Computed values

Mg6AgGa3 [P21/m]; DFT (r2SCAN); calculated band-gap energy: 0.00 eV
Ba2Mn2As2O [C2/m]; r2SCAN+SOC; anisotropy constant K: 0.25 MJ/m³; magnetocrystalline energy: 0.13 meV per magnetic atom
MoNi4Ru [C2/m]; DFT (r2SCAN); calculated band-gap energy: 0.00 eV
Sr3Au4 [R-3]; DFT (r2SCAN); 5d orbital population per Au atom (occupied states): 9.9; occupied Au 5d band centre relative to EF: -4.61 eV
PdSn [Pnma]; DFT (r2SCAN); closest Pd–Sn contact distance: 2.66 Å
BaPd2SnAs [I4/mmm]; DFT (r2SCAN); reflectance (λ = 450 nm): 39 %; reflectance (λ = 550 nm): 48 %; reflectance (λ = 633 nm): 52 %; reflectance (λ = 650 nm): 52 %
CaY2Te4 [Imma]; hybrid DFT (HSE06); calculated band-gap energy: 1.19 eV
Ba3CrSn2O9 [C2/m]; r2SCAN+U; energy separation to the next valence band of the same spin: 0.01 eV